Computed values

According to PBEsol+DMFT, FePdTe4 in P2/m, no. 10 has a largest lasting moment of a d shell in the paramagnet of 0.688 μB, a largest instantaneous moment of a d shell of 1.749 μB and a mass enhancement of the quasiparticles of 1.498.
At the optPBE-vdW level, Sn2SeSC2N2F2 in Pmn21, no. 31 shows a formation energy of -0.68 eV per atom.
At the mBEEF level, the Ta2RuN3(10-10) surface in P-62m, no. 189 (4.4 Å thick film) shows a density of states within about 0.2 eV of the Fermi level of 0.974 states/eV per atom.
According to DFT (r2SCAN), a two-dimensional structure of ZrSnSSe3 in Pm, no. 6 (number of layers: 1) (remark: doubtful: it includes the strain energy of another functional's geometry) has a formation energy of -1.00 eV per atom.
According to hybrid DFT (HSE06), bromine at the sulfur position (Br_S) in PdAsS in P213, no. 198 (site fraction 1/8) has a substitution energy of 0.77 eV.
According to MS1, a neutral hydrogen interstitial defect (H_i) in La2NiZnO6 in C2/m, no. 12 (40 atoms per supercell, pure elements as reference) (remark: doubtful: it includes the strain energy of another functional's geometry) has a formation energy of 0.45 eV.
At the DFT (r2SCAN) level, niobium at the hafnium position (Nb_Hf) (13-fold site) in Hf6CoZn2 in P-62m, no. 189 (16.7% Nb doping) shows a lattice constant a of 7.701 Å, a lattice constant c of 3.220 Å, a mean distance from the doped site to its 13 nearest neighbours of 3.035 Å and a change in volume per atom of -2.546 %.
According to hybrid DFT (HSE06), the (001) surface of AuAl8 in I4/mmm (4.0 Å film) (remark: doubtful: it includes the strain energy of another functional's geometry) has a surface energy of 0.94 J/m².
According to PET-OMat-S (machine-learned potential), indium at the zirconium position (In_Zr) in Zr4Co7Ge6 in Im-3m, no. 229 (site fraction 1/8) has a substitution energy of 2.65 eV.
According to mTASK, the ordered CdS0.6Se0.4(1 0 0) surface in Imm2, no. 44 (8.4 Å thick film) has an ionization energy of 6.08 eV.
According to DFT (r2SCAN), bismuth at the tin position (Bi_Sn) (site 2 of 2) in Sn3Te4 in R-3m, no. 166 (site fraction 1/12) has a density of states within about 0.4 eV of the Fermi level of 0.459 states/eV per atom.
At the MACE-MPA-0 (machine-learned potential) level, Mg3NiO4 in Cmmm, no. 65 shows a shear modulus (Hill average) of 108.8 GPa, a Young's modulus (Hill average) of 265.7 GPa, a Poisson's ratio (Hill average) of 0.221, a longitudinal speed of sound in a polycrystal of 8.498 km/s, a transverse speed of sound in a polycrystal of 5.086 km/s and an elastic Debye temperature of 787.0 K.
According to r2SCAN+SOC, a neutral B interstitial in Rh7Ga in Fm-3m (32-atom cell) (remark: doubtful: the average over energy may be far from the value at the Fermi level itself, and can even change the other way) has a density of states within about 0.4 eV of the Fermi level of 0.953 states/eV per atom.
At the DFT-PBEsol level, Ti2MoGe2 in P4/mbm, no. 127 shows a density of states within about 0.2 eV of the Fermi level of 0.394 states/eV per atom, a shear modulus (Hill average) of 90.95 GPa, a Young's modulus (Hill average) of 231.9 GPa, an elastic constant C11 of 278.9 GPa, an elastic constant C12 of 186.7 GPa and an elastic constant C13 of 101.1 GPa.
According to HISS, Mn substituting for Ti in CaTi2O4 in Cmcm (1 in 12) has a net spin moment of the cell of 3 μB and a largest spin moment on one atom of 4.307 μB.
At the DFT-PBEsol level, germanium at the scandium position (Ge_Sc) (site 1 of 3) in ordered Sc0.5In0.5N in P3m1, no. 156 (site fraction 1/9) (remark: doubtful) shows a net spin moment of the cell of 0.125 μB and a largest spin moment on one atom of 0.029 μB.
At the DFT-PBEsol level, Ag7AuSn in Imm2, no. 44 shows a calculated band gap of 0.00 eV.
At the rev-vdW-DF2 level, In3Al3As2Sb4 in Cm (remark: doubtful: it includes the strain energy of another functional's geometry) shows a formation energy of -0.13 eV per atom.
According to DFT (r2SCAN), BaLa5Sb6 in C2/m, no. 12 has a lattice constant a of 8.142 Å, a lattice constant b of 14.10 Å and a lattice constant c of 8.111 Å.
According to HISS, a (110) thin film of TiTa2Ru4Al (thickness: approx. 9 Å) has a work function of 4.74 eV.
According to hybrid DFT (HSE06), bromine at the selenium position (Br_Se) (5-fold site) in SrYAgSe3 in Cmcm, no. 63 (site fraction 1/18) has a substitution energy of 1.09 eV.
According to BEEF-vdW, the ordered CuS0.5Te0.5(1 1 0) surface in I-42d, no. 122 (3.9 Å thick film) has a surface energy of 0.35 J/m².
According to DFT-PBEsol, ZrCu2Si2 in I4/mmm has a formation energy of -0.55 eV per atom.
At the hybrid DFT (HSE06) level, YPt4GaAl2 in R-3m shows a density of states within about 0.4 eV of the Fermi level of 0.179 states/eV per atom.
According to DFT (r2SCAN), Ta6Ir5Ru3Al2 in I4mm, no. 107 has a density of states within about 0.4 eV of the Fermi level of 0.647 states/eV per atom.
At the HSE12s level, Pt2NiCu3 in C2/m shows a density of states within about 0.2 eV of the Fermi level of 0.352 states/eV per atom.
According to hybrid DFT (HSE06), the Ti5Rh4Pt(1 0 1) surface in P4/mmm, no. 123 (8.6 Å thick film) (remark: doubtful: it includes the strain energy of another functional's geometry) has a surface energy of 2.17 J/m².
According to DFT (r2SCAN), In3PAs2 in Pm, no. 6 has a formation energy of -0.38 eV per atom.
According to DFT-PBEsol, the CaCuSb(11-20) surface in P63/mmc, no. 194 (6.6 Å thick film) has an ionization energy of 4.17 eV.
According to hybrid DFT (HSE06), Ir2Pt in P-3m1, no. 164 (remark: doubtful: it includes the strain energy of another functional's geometry) has a formation energy of 0.05 eV per atom.
At the DFT-PBEsol level, the V2S3(11-20) surface in R-3c, no. 167 (11.2 Å thick film) (remark: doubtful) shows a surface energy of 1.06 J/m².
At the PBE0 level, Ba2LaTaO6 in R-3, no. 148 shows a calculated widest gap near the Fermi level of 5.936 eV and a calculated gap between filled and empty levels of 5.936 eV.